Computed values

optB88-vdW run on La-Pd-In compound LaPd6In (space group P4/mmm), tin incorporated on the indium sublattice (SnIn), 1 in 4 (remark: doubtful: it includes the strain energy of another functional's geometry) finished: energy of substitution = 0.24 eV
WC run on Ru-Ni-Cu compound RuNi2Cu2 (space group R-3m), (10-11) face, 8.8 Å film finished: density of states within about 0.2 eV of the Fermi energy = 1.204 states/eV per atom
DFT-HSE06 run on Zn3SbI3 (space group Pm), Bi substituting for Sb, 1 in 4 (remark: doubtful: it includes the strain energy of another functional's geometry) finished: energy of substitution = 0.52 eV
MACE-MPA-0 (machine-learned potential) run on MgGeO3 (space group Cm) finished: ΔHf = -2.09 eV per atom [experiment: MgGeO3 (phase not stated): formation enthalpy -1208.3 kJ/mol (298 K)]
PET-OMat-S (machine-learned potential) run on strontium vanadium nickel arsenide (SrVNiAs2) (space group I-4m2), platinum incorporated on the nickel sublattice (Pt(Ni)), 1 in 5 finished: energy of substitution = -0.24 eV
PBEsol+D3(BJ) run on barium bismuth oxide (BaBi2O4) (space group R-3m), two-dimensional (2D) nanosheet, 2 layers finished: E_vac − E_CBM = 2.11 eV
DFT-r2SCAN run on W-Ir-Co compound W2IrCo (space group P4/mmm), copper incorporated on the cobalt sublattice (CuCo), 1 in 8 finished: density of states within about 0.4 eV of the Fermi energy = 0.517 states/eV per atom
DFT-HSE06 run on Ca-Zn-Cu-Al compound Ca4ZnCu5Al2 (space group Amm2) finished: mean atomic volume = 19.2 Å³/atom
DFT-r2SCAN run on Sn4Si3Ge5 (space group P3m1), neutral Si-on-Sn antisite (site 4 of 4), 36-atom cell finished: calculated occupied-unoccupied gap = 0.000 eV
DFT (LDA) run on W-Pd compound WPd2 (space group Immm) finished: density of states within about 0.2 eV of the Fermi energy = 0.593 states/eV per atom, mean magnitude of the group velocity on the Fermi surface = 4.899 10⁵ m/s
rev-vdW-DF2 run on tin iridium oxide (SnIr2O6) (space group C2/m) finished: ΔHf = -0.98 eV per atom
DFT-HSE06 run on cesium potassium sodium phosphide (CsKNaP) (space group P-3m1), (10-10) face, 13.5 Å film (remark: doubtful: the result may have an error that comes from the set-up or the analysis) finished: calculated electronic band gap = 0.35 eV
DFT (LDA) run on GaIn7Se5Te3 (space group P3m1), neutral vacant selenium site (VSe) (site 3 of 5), 48-atom cell, from the pure elements (remark: doubtful: it includes the strain energy of another functional's geometry) finished: E_f = 2.59 eV
SevenNet-l3i5 (machine-learned potential) run on Mg-Co-Sn compound MgCo4Sn6 (space group I-42m), (001) face, 14.0 Å film finished: surface energy γ = 0.61 J/m²
DFT-HSE06 run on Ga6AsP5 (space group R3) finished: strong-absorption onset (α = 10 μm⁻¹) = 3.300 eV, reflectance (589 nm) = 28.22 %, index of refraction n for 589 nm light = 3.267, Im(ñ) at 589 nm = 0.001, index of refraction n for 193 nm light = 2.053, Im(ñ) at 193 nm = 3.169
r²SCAN+SOC run on copper tin antimonide (CuSnSb) (space group F-43m), (110) face, 4.6 Å film finished: surface energy γ = 0.41 J/m²